Computed values

Compound & Space group & System & Method & Remark & Result \\
\hline
(101) surface of α-cristobalite SiO2 with 4.9 Q³ silanols/nm² & - & band of the C-C stretch of CH3 bonded to C (mixed with the N-C stretch of CH2 bonded to C and N; the lower in wavenumber of 2 such; one mode per cell) at the reacting site after the step O-H* + Hf(NEtMe)4 → O-Hf(NEtMe)3* + HNEtMe, 1.6 nm² cell & rev-vdW-DF2 & such values missed their lab check in r2SCAN+rVV10; the product may have lower forms & harmonic wavenumber 864 1/cm \\
clean Al(111) & - & band of the symmetric C-H stretch of CH3 bonded to N (2 modes per cell) at the reacting site before the step SiMe3* → SiMe2* + Me* (earlier: SiMe3(NMe2) dissociates at its bond to NMe2), 1.1 nm² cell & DFT (PBEsol) & such values missed their lab check in r2SCAN+rVV10 & intensity-weighted harmonic frequency ΣI_iω_i/ΣI_i 2883 1/cm \\
NH2/NH-terminated β-Si3N4(0001) (6.0 NH2 nm⁻², 6.0 NH nm⁻²) & - & band of the rock of NH2 bonded to Si (the higher in wavenumber of 2 such; 2 modes per cell) at the reacting site after the step N-H* + MoCl5 → N-MoCl4* + HCl, 1.5 nm² cell & r²SCAN+rVV10 & such values missed their lab check in r2SCAN+rVV10; other bonds also changed, which the equation doesn't show; the product may have lower forms & intensity-weighted harmonic frequency ΣI_iω_i/ΣI_i 911 1/cm; harmonic frequency with H replaced by D 746 1/cm \\
HfO2 & Pca21 & N on O's site next to Sr on Hf's site, charge +2, at a 3-fold site of O, C1 symmetry, local vibrational mode: the 2nd highest of 2, an asymmetric O-N-O stretch & r2SCAN meta-GGA & its lab check passed, but had no case like this & harmonic wavenumber 950 1/cm; harmonic LVM frequency (defect nitrogen as ¹⁵N instead of ¹⁴N) 931 1/cm; harmonic LVM frequency with one ¹⁶O located 1.37 Å from the defect N replaced by ¹⁸O 934 1/cm \\
otherwise H-covered Si(001)-2×1 & - & band of the rock of CH3 bonded to Si (2 modes per cell) at the reacting site after the step SiH3CH3(g) → SiH3* + CH3* (at the two atoms of one dimer (bare Si and bare Si)), 2.4 nm² cell & rev-vdW-DF2 & the product may have lower forms & intensity-weighted harmonic frequency ΣI_iω_i/ΣI_i 763 1/cm \\
Ge(100)-p(2×2) (clean, buckled dimers) & - & band of the Mo-O stretch of O bonded to Ge and Mo (one mode per cell) at the reacting site after the step MoO2Cl* → MoO2* + Cl* (earlier: MoO2Cl2 dissociates at its bond to Cl), 1.3 nm² cell & r²SCAN+rVV10 & the product may have lower forms & harmonic wavenumber 646 1/cm \\
clean Ru(0001) & - & band of the antisymmetric Ga-C stretch of CH3 bonded to Ga (one mode per cell) at the reacting site after the step GaMe3 → GaMe2* + Me*, 1.0 nm² cell & r²SCAN+rVV10 & such values missed their lab check in r2SCAN+rVV10; the product may have lower forms & harmonic wavenumber 534 1/cm; harmonic frequency with H replaced by D 498 1/cm \\
Ir(111), with a quarter layer of O in fcc hollows (2×2) & - & gain peak (mostly the C-C stretch of CH bonded to two C and Pt; the lower in wavenumber of 2 such) in the infrared difference spectrum (after less before, reacting groups only, field normal to the surface, 20 cm-1 line width) of the step Pt(MeCp)Me3 → C9H15Pt* + H* (Pt(MeCp)Me3 dissociates at a C-H bond of the ring's methyl), 1.0 nm² cell & r²SCAN+rVV10 & such values missed their lab check in r2SCAN+rVV10; the product may have lower forms & harmonic wavenumber 1421 1/cm \\